(110)-oriented GaCoRhFe surface [F-43m, no. 216], 8.2 Å film by HSE → theoretical band gap 0.00 eV
BaZnAlSi2 [I-4m2] by r2SCAN+SOC → mean atomic volume 20.9 Å³ per atom